gaseous MoCpMe, name: (cyclopentadienyl)(methyl)molybdenum by binary-encounter-Bethe (BEB) theory on Hartree-Fock orbitals with an ωB97M-V threshold (remark: not checked against measurements; Hartree-Fock's electronic state may differ from DFT's) -> total electron-impact ionization cross section at 50 eV 19.0 Å², total electron-impact ionization cross section at 70 eV 19.9 Å², total electron-impact ionization cross section at 100 eV 19.2 Å², total electron-impact ionization cross section at 200 eV 15.1 Å², total electron-impact ionization cross section at 500 eV 8.79 Å², total electron-impact ionization cross section at 1000 eV 5.32 Å²
gaseous W(OMe)3, name: trimethoxotungsten by binary-encounter-Bethe (BEB) theory on Hartree-Fock orbitals with an ωB97M-V threshold (remark: not checked against measurements; Hartree-Fock's electronic state may differ from DFT's) -> total electron-impact ionization cross section at 50 eV 16.8 Å², total electron-impact ionization cross section at 70 eV 18.1 Å², total electron-impact ionization cross section at 100 eV 17.9 Å², total electron-impact ionization cross section at 200 eV 14.7 Å², total electron-impact ionization cross section at 500 eV 8.84 Å², total electron-impact ionization cross section at 1000 eV 5.42 Å²
gaseous Sb(NMe2)2, name: bis(dimethylamido)antimony by binary-encounter-Bethe (BEB) theory on Hartree-Fock orbitals with an ωB97M-V threshold (remark: not checked against measurements) -> total electron-impact ionization cross section at 50 eV 19.2 Å², total electron-impact ionization cross section at 70 eV 20.1 Å², total electron-impact ionization cross section at 100 eV 19.4 Å², total electron-impact ionization cross section at 200 eV 15.1 Å², total electron-impact ionization cross section at 500 eV 8.76 Å², total electron-impact ionization cross section at 1000 eV 5.28 Å²
gaseous Ru(allyl), name: (allyl)ruthenium by binary-encounter-Bethe (BEB) theory on Hartree-Fock orbitals with an ωB97M-V threshold (remark: not checked against measurements; Hartree-Fock's electronic state may differ from DFT's) -> total electron-impact ionization cross section at 50 eV 14.4 Å², total electron-impact ionization cross section at 70 eV 14.9 Å², total electron-impact ionization cross section at 100 eV 14.4 Å², total electron-impact ionization cross section at 200 eV 11.4 Å², total electron-impact ionization cross section at 500 eV 6.72 Å², total electron-impact ionization cross section at 1000 eV 4.08 Å²
gaseous Ir(MeCp)(C4H6), name: (butadiene)(methylcyclopentadienyl)iridium by binary-encounter-Bethe (BEB) theory on Hartree-Fock orbitals with an ωB97M-V threshold (remark: not checked against measurements; Hartree-Fock's electronic state may differ from DFT's) -> total electron-impact ionization cross section at 50 eV 27.6 Å², total electron-impact ionization cross section at 70 eV 29.1 Å², total electron-impact ionization cross section at 100 eV 28.3 Å², total electron-impact ionization cross section at 200 eV 22.4 Å², total electron-impact ionization cross section at 500 eV 13.2 Å², total electron-impact ionization cross section at 1000 eV 7.99 Å²
gaseous AlMe(NHMe), name: methyl(methylamido)aluminium by binary-encounter-Bethe (BEB) theory on Hartree-Fock orbitals with an ωB97M-V threshold (remark: not checked against measurements) -> total electron-impact ionization cross section at 50 eV 11.3 Å², total electron-impact ionization cross section at 70 eV 11.6 Å², total electron-impact ionization cross section at 100 eV 11.1 Å², total electron-impact ionization cross section at 200 eV 8.54 Å², total electron-impact ionization cross section at 500 eV 4.90 Å², total electron-impact ionization cross section at 1000 eV 2.94 Å²
gaseous Sn(iPr)(NMe2), name: (dimethylamido)(isopropyl)tin by binary-encounter-Bethe (BEB) theory on Hartree-Fock orbitals with an ωB97M-V threshold (remark: not checked against measurements) -> total electron-impact ionization cross section at 50 eV 19.6 Å², total electron-impact ionization cross section at 70 eV 20.4 Å², total electron-impact ionization cross section at 100 eV 19.5 Å², total electron-impact ionization cross section at 200 eV 15.1 Å², total electron-impact ionization cross section at 500 eV 8.72 Å², total electron-impact ionization cross section at 1000 eV 5.24 Å²
gaseous Co(MeCp)(CO), name: carbonyl(methylcyclopentadienyl)cobalt by binary-encounter-Bethe (BEB) theory on Hartree-Fock orbitals with an ωB97M-V threshold (remark: not checked against measurements; Hartree-Fock's electronic state may differ from DFT's) -> total electron-impact ionization cross section at 50 eV 16.2 Å², total electron-impact ionization cross section at 70 eV 17.6 Å², total electron-impact ionization cross section at 100 eV 17.7 Å², total electron-impact ionization cross section at 200 eV 14.8 Å², total electron-impact ionization cross section at 500 eV 9.13 Å², total electron-impact ionization cross section at 1000 eV 5.67 Å²
gaseous Mo(NH2)2, name: diamidomolybdenum by binary-encounter-Bethe (BEB) theory on Hartree-Fock orbitals with an ωB97M-V threshold (remark: not checked against measurements; Hartree-Fock's electronic state may differ from DFT's) -> total electron-impact ionization cross section at 50 eV 10.2 Å², total electron-impact ionization cross section at 70 eV 10.7 Å², total electron-impact ionization cross section at 100 eV 10.4 Å², total electron-impact ionization cross section at 200 eV 8.33 Å², total electron-impact ionization cross section at 500 eV 4.94 Å², total electron-impact ionization cross section at 1000 eV 3.00 Å²
gaseous HfCpCl, name: chloro(cyclopentadienyl)hafnium by binary-encounter-Bethe (BEB) theory on Hartree-Fock orbitals with an ωB97M-V threshold (remark: not checked against measurements; Hartree-Fock's electronic state may differ from DFT's; a ground state's spin is unsure; spin-contaminated) -> total electron-impact ionization cross section at 50 eV 18.3 Å², total electron-impact ionization cross section at 70 eV 18.9 Å², total electron-impact ionization cross section at 100 eV 18.0 Å², total electron-impact ionization cross section at 200 eV 14.0 Å², total electron-impact ionization cross section at 500 eV 8.09 Å², total electron-impact ionization cross section at 1000 eV 4.88 Å²
gaseous NbO(OMe)2, name: dimethoxooxoniobium by binary-encounter-Bethe (BEB) theory on Hartree-Fock orbitals with an ωB97M-V threshold (remark: not checked against measurements; Hartree-Fock's electronic state may differ from DFT's) -> total electron-impact ionization cross section at 50 eV 12.4 Å², total electron-impact ionization cross section at 70 eV 13.6 Å², total electron-impact ionization cross section at 100 eV 13.8 Å², total electron-impact ionization cross section at 200 eV 11.5 Å², total electron-impact ionization cross section at 500 eV 7.06 Å², total electron-impact ionization cross section at 1000 eV 4.36 Å²
gaseous Ru(EtCp)(CO)2, name: dicarbonyl(ethylcyclopentadienyl)ruthenium by binary-encounter-Bethe (BEB) theory on Hartree-Fock orbitals with an ωB97M-V threshold (remark: not checked against measurements; Hartree-Fock's electronic state may differ from DFT's) -> total electron-impact ionization cross section at 50 eV 23.1 Å², total electron-impact ionization cross section at 70 eV 25.1 Å², total electron-impact ionization cross section at 100 eV 24.9 Å², total electron-impact ionization cross section at 200 eV 20.4 Å², total electron-impact ionization cross section at 500 eV 12.3 Å², total electron-impact ionization cross section at 1000 eV 7.54 Å²
gaseous ScCp2, name: bis(cyclopentadienyl)scandium by binary-encounter-Bethe (BEB) theory on Hartree-Fock orbitals with an ωB97M-V threshold (remark: not checked against measurements; Hartree-Fock's electronic state may differ from DFT's) -> total electron-impact ionization cross section at 50 eV 24.8 Å², total electron-impact ionization cross section at 70 eV 26.0 Å², total electron-impact ionization cross section at 100 eV 25.2 Å², total electron-impact ionization cross section at 200 eV 19.9 Å², total electron-impact ionization cross section at 500 eV 11.6 Å², total electron-impact ionization cross section at 1000 eV 7.03 Å²
gaseous VO, name: vanadium monoxide by binary-encounter-Bethe (BEB) theory on Hartree-Fock orbitals with an ωB97M-V threshold (remark: not checked against measurements; Hartree-Fock's electronic state may differ from DFT's) -> total electron-impact ionization cross section at 50 eV 5.05 Å², total electron-impact ionization cross section at 70 eV 5.26 Å², total electron-impact ionization cross section at 100 eV 5.16 Å², total electron-impact ionization cross section at 200 eV 4.30 Å², total electron-impact ionization cross section at 500 eV 2.68 Å², total electron-impact ionization cross section at 1000 eV 1.67 Å²
gaseous Mo(C2H4)(CO)4, name: tetracarbonyl(ethylene)molybdenum by binary-encounter-Bethe (BEB) theory on Hartree-Fock orbitals with an ωB97M-V threshold (remark: not checked against measurements; Hartree-Fock's electronic state may differ from DFT's) -> total electron-impact ionization cross section at 50 eV 18.5 Å², total electron-impact ionization cross section at 70 eV 20.3 Å², total electron-impact ionization cross section at 100 eV 20.4 Å², total electron-impact ionization cross section at 200 eV 17.0 Å², total electron-impact ionization cross section at 500 eV 10.4 Å², total electron-impact ionization cross section at 1000 eV 6.39 Å²
gaseous TiCp, name: (cyclopentadienyl)titanium by binary-encounter-Bethe (BEB) theory on Hartree-Fock orbitals with an ωB97M-V threshold (remark: not checked against measurements; Hartree-Fock's electronic state may differ from DFT's; a ground state's spin is unsure) -> total electron-impact ionization cross section at 50 eV 14.8 Å², total electron-impact ionization cross section at 70 eV 15.2 Å², total electron-impact ionization cross section at 100 eV 14.5 Å², total electron-impact ionization cross section at 200 eV 11.3 Å², total electron-impact ionization cross section at 500 eV 6.64 Å², total electron-impact ionization cross section at 1000 eV 4.03 Å²
gaseous Mo(Me-amd), name: (N,N'-dimethylacetamidinato)molybdenum by binary-encounter-Bethe (BEB) theory on Hartree-Fock orbitals with an ωB97M-V threshold (remark: not checked against measurements; Hartree-Fock's electronic state may differ from DFT's) -> total electron-impact ionization cross section at 50 eV 18.8 Å², total electron-impact ionization cross section at 70 eV 19.7 Å², total electron-impact ionization cross section at 100 eV 19.1 Å², total electron-impact ionization cross section at 200 eV 15.2 Å², total electron-impact ionization cross section at 500 eV 8.94 Å², total electron-impact ionization cross section at 1000 eV 5.43 Å²
gaseous SnH2Et, name: ethyldihydridotin by binary-encounter-Bethe (BEB) theory on Hartree-Fock orbitals with an ωB97M-V threshold (remark: not checked against measurements) -> total electron-impact ionization cross section at 50 eV 10.5 Å², total electron-impact ionization cross section at 70 eV 10.6 Å², total electron-impact ionization cross section at 100 eV 9.98 Å², total electron-impact ionization cross section at 200 eV 7.50 Å², total electron-impact ionization cross section at 500 eV 4.22 Å², total electron-impact ionization cross section at 1000 eV 2.52 Å²
gaseous InMe(dmae), name: (2-dimethylaminoethoxo)(methyl)indium by binary-encounter-Bethe (BEB) theory on Hartree-Fock orbitals with an ωB97M-V threshold (remark: not checked against measurements) -> total electron-impact ionization cross section at 50 eV 19.1 Å², total electron-impact ionization cross section at 70 eV 20.6 Å², total electron-impact ionization cross section at 100 eV 20.3 Å², total electron-impact ionization cross section at 200 eV 16.6 Å², total electron-impact ionization cross section at 500 eV 10.0 Å², total electron-impact ionization cross section at 1000 eV 6.16 Å²
gaseous Mo(EtCp)(CO)2, name: dicarbonyl(ethylcyclopentadienyl)molybdenum by binary-encounter-Bethe (BEB) theory on Hartree-Fock orbitals with an ωB97M-V threshold (remark: not checked against measurements; its ionization threshold is unsure; Hartree-Fock's electronic state may differ from DFT's) -> total electron-impact ionization cross section at 50 eV 24.2 Å², total electron-impact ionization cross section at 70 eV 26.0 Å², total electron-impact ionization cross section at 100 eV 25.6 Å², total electron-impact ionization cross section at 200 eV 20.7 Å², total electron-impact ionization cross section at 500 eV 12.4 Å², total electron-impact ionization cross section at 1000 eV 7.56 Å²
gaseous Mg(NHMe)2, name: bis(methylamido)magnesium by binary-encounter-Bethe (BEB) theory on Hartree-Fock orbitals with an ωB97M-V threshold (remark: not checked against measurements) -> total electron-impact ionization cross section at 50 eV 13.6 Å², total electron-impact ionization cross section at 70 eV 14.1 Å², total electron-impact ionization cross section at 100 eV 13.6 Å², total electron-impact ionization cross section at 200 eV 10.6 Å², total electron-impact ionization cross section at 500 eV 6.13 Å², total electron-impact ionization cross section at 1000 eV 3.69 Å²
gaseous Pt(MeCp)Me2, name: dimethyl(methylcyclopentadienyl)platinum by binary-encounter-Bethe (BEB) theory on Hartree-Fock orbitals with an ωB97M-V threshold (remark: not checked against measurements; Hartree-Fock's electronic state may differ from DFT's) -> total electron-impact ionization cross section at 50 eV 23.6 Å², total electron-impact ionization cross section at 70 eV 25.0 Å², total electron-impact ionization cross section at 100 eV 24.4 Å², total electron-impact ionization cross section at 200 eV 19.5 Å², total electron-impact ionization cross section at 500 eV 11.5 Å², total electron-impact ionization cross section at 1000 eV 6.99 Å²
gaseous GaMe(NMe2), name: (dimethylamido)(methyl)gallium by binary-encounter-Bethe (BEB) theory on Hartree-Fock orbitals with an ωB97M-V threshold (remark: not checked against measurements) -> total electron-impact ionization cross section at 50 eV 13.2 Å², total electron-impact ionization cross section at 70 eV 13.9 Å², total electron-impact ionization cross section at 100 eV 13.6 Å², total electron-impact ionization cross section at 200 eV 10.9 Å², total electron-impact ionization cross section at 500 eV 6.56 Å², total electron-impact ionization cross section at 1000 eV 4.06 Å²
gaseous HfMeF2, name: difluoro(methyl)hafnium by binary-encounter-Bethe (BEB) theory on Hartree-Fock orbitals with an ωB97M-V threshold (remark: not checked against measurements; Hartree-Fock's electronic state may differ from DFT's) -> total electron-impact ionization cross section at 50 eV 7.91 Å², total electron-impact ionization cross section at 70 eV 8.65 Å², total electron-impact ionization cross section at 100 eV 8.72 Å², total electron-impact ionization cross section at 200 eV 7.35 Å², total electron-impact ionization cross section at 500 eV 4.57 Å², total electron-impact ionization cross section at 1000 eV 2.84 Å²
gaseous FeCp(NH2), name: amido(cyclopentadienyl)iron by binary-encounter-Bethe (BEB) theory on Hartree-Fock orbitals with an ωB97M-V threshold (remark: not checked against measurements; its ionization threshold is unsure; Hartree-Fock's electronic state may differ from DFT's) -> total electron-impact ionization cross section at 50 eV 15.3 Å², total electron-impact ionization cross section at 70 eV 16.3 Å², total electron-impact ionization cross section at 100 eV 16.1 Å², total electron-impact ionization cross section at 200 eV 13.1 Å², total electron-impact ionization cross section at 500 eV 7.97 Å², total electron-impact ionization cross section at 1000 eV 4.91 Å²
gaseous AsH(NMe2), name: (dimethylamido)hydridoarsenic by binary-encounter-Bethe (BEB) theory on Hartree-Fock orbitals with an ωB97M-V threshold (remark: not checked against measurements) -> total electron-impact ionization cross section at 50 eV 11.6 Å², total electron-impact ionization cross section at 70 eV 12.1 Å², total electron-impact ionization cross section at 100 eV 11.6 Å², total electron-impact ionization cross section at 200 eV 8.95 Å², total electron-impact ionization cross section at 500 eV 5.15 Å², total electron-impact ionization cross section at 1000 eV 3.09 Å²
gaseous Mo(dmae), name: (2-dimethylaminoethoxo)molybdenum by binary-encounter-Bethe (BEB) theory on Hartree-Fock orbitals with an ωB97M-V threshold (remark: not checked against measurements; Hartree-Fock's electronic state may differ from DFT's) -> total electron-impact ionization cross section at 50 eV 18.2 Å², total electron-impact ionization cross section at 70 eV 19.2 Å², total electron-impact ionization cross section at 100 eV 18.8 Å², total electron-impact ionization cross section at 200 eV 15.1 Å², total electron-impact ionization cross section at 500 eV 8.97 Å², total electron-impact ionization cross section at 1000 eV 5.47 Å²
gaseous Ni(PH3), name: (phosphine)nickel by binary-encounter-Bethe (BEB) theory on Hartree-Fock orbitals with an ωB97M-V threshold (remark: not checked against measurements; its ionization threshold is unsure; Hartree-Fock's electronic state may differ from DFT's) -> total electron-impact ionization cross section at 50 eV 8.24 Å², total electron-impact ionization cross section at 70 eV 8.82 Å², total electron-impact ionization cross section at 100 eV 8.84 Å², total electron-impact ionization cross section at 200 eV 7.65 Å², total electron-impact ionization cross section at 500 eV 5.02 Å², total electron-impact ionization cross section at 1000 eV 3.22 Å²
gaseous Hf(NMe2)2(OH), name: bis(dimethylamido)(hydroxo)hafnium by binary-encounter-Bethe (BEB) theory on Hartree-Fock orbitals with an ωB97M-V threshold (remark: not checked against measurements; Hartree-Fock's electronic state may differ from DFT's) -> total electron-impact ionization cross section at 50 eV 20.7 Å², total electron-impact ionization cross section at 70 eV 22.0 Å², total electron-impact ionization cross section at 100 eV 21.5 Å², total electron-impact ionization cross section at 200 eV 17.2 Å², total electron-impact ionization cross section at 500 eV 10.2 Å², total electron-impact ionization cross section at 1000 eV 6.18 Å²
gaseous Te(NMe2), name: (dimethylamido)tellurium by binary-encounter-Bethe (BEB) theory on Hartree-Fock orbitals with an ωB97M-V threshold (remark: not checked against measurements; its ionization threshold is unsure) -> total electron-impact ionization cross section at 50 eV 12.7 Å², total electron-impact ionization cross section at 70 eV 13.0 Å², total electron-impact ionization cross section at 100 eV 12.3 Å², total electron-impact ionization cross section at 200 eV 9.36 Å², total electron-impact ionization cross section at 500 eV 5.33 Å², total electron-impact ionization cross section at 1000 eV 3.19 Å²
gaseous TaCl2(OH), name: dichloro(hydroxo)tantalum by binary-encounter-Bethe (BEB) theory on Hartree-Fock orbitals with an ωB97M-V threshold (remark: not checked against measurements; Hartree-Fock's electronic state may differ from DFT's; a ground state's spin is unsure; spin-contaminated) -> total electron-impact ionization cross section at 50 eV 12.2 Å², total electron-impact ionization cross section at 70 eV 12.8 Å², total electron-impact ionization cross section at 100 eV 12.3 Å², total electron-impact ionization cross section at 200 eV 9.72 Å², total electron-impact ionization cross section at 500 eV 5.70 Å², total electron-impact ionization cross section at 1000 eV 3.45 Å²
gaseous Zr(MeCp)2, name: bis(methylcyclopentadienyl)zirconium by binary-encounter-Bethe (BEB) theory on Hartree-Fock orbitals with an ωB97M-V threshold (remark: not checked against measurements; Hartree-Fock's electronic state may differ from DFT's) -> total electron-impact ionization cross section at 50 eV 31.6 Å², total electron-impact ionization cross section at 70 eV 32.9 Å², total electron-impact ionization cross section at 100 eV 31.7 Å², total electron-impact ionization cross section at 200 eV 24.7 Å², total electron-impact ionization cross section at 500 eV 14.4 Å², total electron-impact ionization cross section at 1000 eV 8.68 Å²